amorphous oxide with a metal composition of In:Ga:Zn = 2:1:2, O atom (bonded to 1 In, 1 Ga and 2 Zn; 2.81 Å from the defect) at an O vacancy (charge +2; the missing O was bonded to 1 Ga and 3 Zn; nearest metals Ga at 2.1 Å, Zn at 2.2 Å, Zn at 2.3 Å, Zn at 2.7 Å and Zn at 3.2 Å) by HSE06 on r2SCAN geometries (remark: such values missed their lab check; a learned potential made the glass; includes a lasting rearrangement of the glass) => ¹⁷O quadrupolar coupling constant C_Q -2.67 MHz
amorphous Si3N4 with 4.3 NH2 and 4.3 NH per nm², reaction N-[C2H6ClSi]* + MoO2Cl2 → N-MoOCl2(O[C2H6ClSi])* at a full inhibitor layer of dichlorodimethylsilane (bound by SiMe2Cl2 + H* → SiC2H6Cl* + HCl; 2.6 per nm²), less one molecule per cell,, 1.16 nm² cell by HSE06-D3(BJ)//r2SCAN+rVV10 (remark: not checked against measurements; its edge-sharing tetrahedra may be unusually reactive; one patch of a glass that a learned potential made; the slab has a lower form) => energy of the transition state with respect to the separated reactants 1.36 eV, reaction barrier from the adsorbed state 2.84 eV, reaction energy from the separated reactants to the adsorbed products -0.87 eV
pristine molybdenum (110) substrate, C atom (in C3H9Si; bonded to 3 H and Si) of the adsorbed product of the step SiHMe3 → SiMe3* + H*, adsorbed at an areal density of 0.89/nm² by RPBE ΔSCF on r2SCAN+rVV10 geometries (remark: its lab check passed, but had no case like this; the product may have lower forms) => C 1s core-level binding energy (CLBE, Fermi-level reference, aligned to one measured peak) 283.87 eV
gaseous GaMe2(CH2SiMe3) by PBE0-D3(BJ) => magnitude of the dipole moment 0.26 D, energy of the highest-lying occupied molecular orbital -7.14 eV, calculated HOMO-LUMO separation 6.62 eV, ZPVE 546.9 kJ mol⁻¹, standard entropy S° at 298 K 529 J/(mol K), strongest IR band position (harmonic) 962 1/cm
gaseous Co(acac)3, name: tris(acetylacetonato)cobalt by binary-encounter-Bethe (BEB) theory on Hartree-Fock orbitals with an ωB97M-V threshold (remark: not checked against measurements; Hartree-Fock's electronic state may differ from DFT's) => peak electron-impact TICS 44.4 Å², electron energy at the ionization cross section maximum 84 eV
amorphous In-Ga-Zn oxide (In:Ga:Zn = 1:1:4), Zn atom (neighbours O at 1.92, 1.95, 1.99 and 2.12 Å; nearest metal Ga at 2.87 Å; 2.28 Å from the defect) at an O vacancy holding one H (charge 0; as H on metal; the missing O was bonded to 4 Zn; nearest metals Zn at 1.5 Å, Zn at 2.3 Å, Zn at 2.9 Å, Zn at 3.1 Å and Zn at 3.2 Å) by r²SCAN (remark: not checked against measurements; a learned potential made the glass; it may ionize in a larger cell; the isotropic part lacks core polarization; this form is never the stable one in HSE06) => isotropic value of the ⁶⁷Zn hyperfine A tensor 15.3 MHz, principal ⁶⁷Zn hyperfine coupling constant of smallest magnitude 13.3 MHz, intermediate-magnitude principal value of the ⁶⁷Zn hyperfine tensor 13.8 MHz, ⁶⁷Zn HFC tensor principal value of greatest magnitude 18.8 MHz
substitutional C at the Nb site 4.1 Å below the Si-terminated NbSi₂(101̄2) surface, optimized geometry has C off its nominal site by rev-vdW-DF2 (remark: this method missed its lab check on pure metals) => substitutional defect formation energy (μ_C from gaseous CH₄ minus 2 H₂, μ_Nb from bulk solid Nb) 6.80 eV
SiO2 on the polar faces of Al0.25Ga0.75N, O atom (bonded to 1 Si at 1.67 Å, 1 Al at 1.95 Å and 1 Ga at 2.20 Å; 0.8 Å into the amorphous SiO2 from the interface at the metal face (0001) of Al0.25Ga0.75N) in a stack by PBEsol ΔSCF on HSE06 geometries (remark: atoms' shifts narrowly missed their lab check; one small model of the interface) => ΔE_B(O 1s) referenced to the average line position inside the a-SiO₂ layer -0.26 eV, initial-state component of the oxygen 1s chemical shift from the mean peak position inside the amorphous SiO₂ 0.86 eV, electronic relaxation contribution to the O 1s BE shift from the average over interior oxygen atoms of the amorphous SiO₂ -1.12 eV
gaseous Al(C5Me5)Me2, name: dimethyl(pentamethylcyclopentadienyl)aluminium by ωB97M-V//ωB97X-D3(BJ) (remark: the ion is at best metastable) => Al-centred 3p character of the orbital holding the additional electron in the structurally rearranged anion 52 %, Al-centred 3s character of the orbital holding the additional electron in the structurally rearranged anion 16 %, C-centred 2p character of the orbital holding the additional electron in the structurally rearranged anion 12 %, H-centred 1s character of the orbital holding the additional electron in the structurally rearranged anion 7 %, C-centred 2s character of the orbital holding the additional electron in the structurally rearranged anion 4 %, share of the molecular orbital holding the rearranged anion's excess electron that falls outside the free atoms' occupied shells 9 %
AlN(10-10), with one NH2 on each top Al and one H on each top N, surface N atom (bonded to 3 Al, and to Al of the adsorbate; 1.7 Å below the adsorbate-free surface's top heavy atom) beside the adsorbed product of the step N-H* + AlEt3 → N-AlEt2* + C2H6, coverage 1.08 per nm² by PBEsol ΔSCF on r2SCAN+rVV10 geometries (remark: its lab check passed, but had no case like this; the product may have lower forms) => N 1s XPS binding energy referred to the vacuum level of the surface before adsorption and calibrated to a single measured peak 400.95 eV, ΔE_B(N 1s) relative to the substrate line 0.01 eV
clean (0001) surface of ruthenium, reaction [C5H6O2]H* + Ru(EtCp)(dmpd) → [C5H6O2]Ru(EtCp)* + Hdmpd (Ru(EtCp)(dmpd) = (2,4-dimethylpentadienyl)(ethylcyclopentadienyl)ruthenium) at a full inhibitor layer of acetylacetone (enol) (bound by Hacac → C5H7O2* + ½ H2; 2.5 per nm²), 1.57 nm² supercell, gas pressure 10 Pa by transition-state theory on rev-vdW-DF2//r2SCAN+rVV10 (remark: not checked against measurements; from a constrained structure, not a true saddle; the top may be a constrained point on the way into the layer; with estimated vibrations) => log10 k_fwd (k_fwd in s⁻¹, adsorbed reactant) at 250 °C -5.3
reaction IrH(CO)4(g) → Ir(s) + 7/4 C(s) + 2 CO2(g) + 1/4 CH4(g) by rev-vdW-DF2 (remark: this method missed its lab check, putting depositions too far uphill) => ZPE-uncorrected reaction energy (electronic energies only) -2.73 eV, ΔG_rxn (200 °C, each gas at 1 bar) -2.99 eV, ΔG_rxn (300 °C, each gas at 1 bar) -3.06 eV, ΔG_rxn (400 °C, each gas at 1 bar) -3.13 eV
clean (110) surface of tungsten, reaction Mo(MeCp)(CO)2(NO) → O* + C8H7MoNO2* (Mo(MeCp)(CO)2(NO) = dicarbonyl(methylcyclopentadienyl)(nitrosyl)molybdenum) at a full inhibitor layer of aniline (bound by aniline → C6H6N* + ½ H2; 2.0 per nm²), 1.48 nm² supercell by rev-vdW-DF2//r2SCAN+rVV10 (remark: not checked against measurements) => reaction energy from the separated reactants to the adsorbed products -6.16 eV
one tungsten atom on an unsupported GaSe monolayer with one selenium vacancy on the upper side by rev-vdW-DF2 on r2SCAN+rVV10 geometries (remark: not checked against measurements; a trap on the path costs more to leave; assumes that the spin changes freely; leaving the opening costs more) => penetration barrier from above, relative to the landing site 2.50 eV, bottom-to-top penetration barrier (E_b) from the as-landed adsorbed state 3.59 eV
W-doped InGaZnO₄ (R3m, 25% of Zn sites substituted, 3.1×10²¹ cm⁻³), crystal with Ga and Zn in separate layers, periodic array of neutral dopants, at the undoped r2SCAN lattice, site symmetry m by r²SCAN (remark: not checked against measurements; another form is close in energy, and other methods may prefer it) => average distance from W to its nearest neighbors 2.068 Å, smallest interatomic separation between W and its nearest neighbors (NN) 1.947 Å, largest distance from W to a nearest neighbor 2.188 Å, W displacement from the substitutional site 0.32 Å, net magnetic moment per dopant 2.88 μ_B, average bond length of the replaced host atom before doping 1.987 Å
the reaction Ti(N(CH3)2)* → Ti(CH3NCH2)* + H* on Si-terminated TiSi(210) (axes b < c < a) by harmonic transition-state theory on optB88-vdW//rev-vdW-DF2 (remark: the same calculation in rev-vdW-DF2 missed its lab check on barriers; the barrier may be too low, as DFT didn't follow the whole path) => log₁₀ of the forward rate constant k_f (s⁻¹) at 200 °C 4.6, log₁₀ of the forward rate constant k_f (s⁻¹) at 300 °C 5.8, log₁₀ of the forward rate constant k_f (s⁻¹) at 400 °C 6.8, 300 °C reverse rate constant per site at unit coverages, log10(k/s⁻¹) 8.1
silicon-rich amorphous SiN:H containing 13 at.% hydrogen (modeled as Si₅₂N₅₆H₁₆), reaction Si-Si + HF → Si-F + H-Si of one molecule with one Si-Si bond, averaged over 3 representative bonds by r2SCAN on r2SCAN+rVV10 geometries (remark: the same calculation in r2SCAN+rVV10 missed its lab check on reaction energies; the glass is a bond-switching model; many such bonds gave no path) => reaction energy relative to the gas-phase molecule and the pristine glass (negative = exothermic) -0.77 eV
free pair of neutral iodine and osmium atoms, pair energy minus the sum of the isolated-atom energies, lowest state found by scalar-relativistic LDA (remark: not checked against measurements; lacks spin-orbit coupling, which matters here) => interaction energy at a separation of 1.2 Å 130.8 eV, interaction energy at a separation of 1.3 Å 84.27 eV, interaction energy at a separation of 1.4 Å 53.29 eV, interaction energy at a separation of 1.5 Å 33.04 eV, interaction energy at a separation of 1.6 Å 19.84 eV, interaction energy at a separation of 1.8 Å 5.250 eV
one F atom replacing one O atom in amorphous In-Ga oxide (In:Ga atomic ratio 3:1), O site, originally CN = 3 with r(O–In) = 2.06, 2.07, 2.10 Å by HISS (remark: a learned potential made the glass; not checked against measurements; one site in one model) => (+/−) defect level below the bottom of the conduction band -0.81 eV
gaseous Ca(O2CH)⁺, singlet, cation of: (formato)calcium by ωB97X-D3(BJ) => q_Hirshfeld(Ca) 1.30 e, Hirshfeld charge on the formato ligand -0.30 e
RuAl (ruthenium monoaluminide) [Pm3̄m], unsupported (100) film with a thickness of 0.75 nm, made, conduction along [010] at 300 K, ordered array of 5.6 fluorine adatoms per nm² on the upper face of 5 atomic layers ending in aluminum on both sides by r²SCAN (remark: not checked against measurements) => width-normalized ballistic conductance 5.91 G₀/nm, Sharvin conductance per unit cross section G_Sh/A 0.614 ×10¹⁵ S/m², ballistic conductance per unit area relative to bulk 0.485, fraction of bulk conductivity at the same constant scattering time 0.443, ballistic conductance normalised by that of the bare film for the same transport direction 1.23
OH-terminated α-cristobalite SiO₂(101) bearing 4.9 single Si–OH groups per square nanometer, C atom (in C16H36MgN4; bonded to 2 N and C; one of 2 alike) of reacted bis(N,N'-diisopropylacetamidinato)magnesium (turned into C16H36MgN4 (with H2 from the slab, on O)), adsorbed at an areal density of 0.61/nm² by HSE06 ΔSCF on r2SCAN+rVV10 geometries (remark: not checked against measurements; other products may be lower) => core-level C 1s binding-energy shift (relative to C bonded to 2 N and C in gaseous Mg(iPr-amd)2) 1.50 eV
amorphous oxide with a metal composition of In:Ga:Zn = 3:1:2, Ga atom (neighbours O at 1.85, 1.91, 1.96, 1.98 and 2.00 Å; nearest metal Zn at 2.95 Å; 2.64 Å from the defect) at interstitial H (charge +1; as a hydroxyl; nearest metals Zn at 2.4 Å, In at 2.5 Å, Ga at 2.6 Å, Ga at 2.9 Å and In at 2.9 Å) by HSE06 on r2SCAN geometries (remark: such values missed their lab check; a learned potential made the glass; includes a lasting rearrangement of the glass; the sign means little, as η is near 1) => ⁷¹Ga quadrupolar coupling constant C_Q 8.6 MHz, quadrupolar asymmetry parameter η_Q 1
isolated TiO₂(100) slab of 6 cation layers cleaved from bulk anatase (I41/amd), without adsorbed species by r2SCAN+rVV10 (remark: not checked against measurements) => mean Bader charge of the cations in cation layer 1, counted inward from the surface and averaged over the two faces 2.28 e, mean Bader charge of the cations in cation layer 2, counted inward from the surface and averaged over the two faces 2.33 e, mean Bader charge of the cations in cation layer 3, counted inward from the surface and averaged over the two faces 2.36 e
dissociative ionization of gaseous Hf(NCO) by electron impact yielding Hf⁺ + NCO + 2 e⁻ by CCSD(T)//ωB97X-D3(BJ) (remark: not checked against measurements; an atom's spin-orbit lowering may be too small) => reaction threshold energy from thermochemistry at 0 K 11.75 eV
a-InZnO (In:Zn = 1:3), O atom (bonded to 1 In and 3 Zn at 1.90 to 2.13 Å), pristine, quenched model 2 by LAK on r2SCAN geometries (remark: such values missed their lab check; a learned potential made the glass) => ¹⁷O quadrupolar coupling constant C_Q 1.72 MHz
dissociation of surface-bound cyclo[CH₂CH₂CH₂CH₂CH] into cyclo[CH₂CH₂CH₂CHCH]* and H* on Al₃Ti(110) terminated by Al by rev-vdW-DF2 (remark: not checked against measurements) => ΔE_r (each adsorbed species calculated separately) 0.37 eV
elementary step *SiI₃OC(CH₃)(CHC(CH₃)(O)) → *SiI₂OC(CH₃)(CHC(CH₃)(O)) + *I over Ru/Si-terminated RuSi(110) (CsCl type) by harmonic transition-state theory on rev-vdW-DF2 (remark: this method missed its lab check on barriers; it probably has a faster way to split) => 300 °C reverse rate constant per site at unit coverages, log10(k/s⁻¹) -5.5, log10 of the reactive sticking coefficient at 300 °C 0.0
hydroxylated α-Al2O3(0001), with 15.3 bridging OH per nm², reaction O-H* + Zr(NEtMe)4 → O-Zr(NEtMe)3* + HNEtMe (first ligand exchange), 1.37 nm² cell by RPBE//r2SCAN+rVV10 (remark: not checked against measurements; includes a rearrangement after desorption; other bonds change too) => energy of desorption of the gaseous product -1.77 eV
Si₀.₅Ge₀.₅(100) with Si–OH and Ge–H on every dimer, alternating sides along the dimer row, O atom (in Cl2HMoO2; bonded to Mo; accepting an H bond from O) of reacted MoO2Cl2 (split into Cl2MoO (on Ge and H) and O (on Ge and Si)), adsorbed at an areal density of 0.82/nm² by r2SCAN ΔSCF on r2SCAN+rVV10 geometries (remark: its lab check passed, but had no case like this; one random arrangement of the alloy; other products may be lower; less sure, as electrons probably drifted into a level that the hole pulls down) => O 1s XPS binding energy referred to the vacuum level of the surface before adsorption and calibrated to a single measured peak 535.61 eV
non-crystalline InGaZnO₄ formed by cooling at 270 kelvin per picosecond, O atom (bonded to 3 In and 1 Zn at 2.03 to 2.19 Å), pristine, quenched model 7 by HSE06 on r2SCAN geometries (remark: such values missed their lab check; a learned potential made the glass) => ¹⁷O quadrupolar coupling constant C_Q -1.80 MHz
a-HfO₂/a-SiO₂ stack, added Ti atom (bonded to 6 O at 1.88 to 2.39 Å; at the interface) at Ti on Hf's site (charge -1; spin moment 1 μB; at the interface) in a stack by HSE06 (remark: one small model of the interface; includes a wider rearrangement of the stack) => ground-state intrinsic atomic orbital (IAO) charge on the titanium atom 1.44 e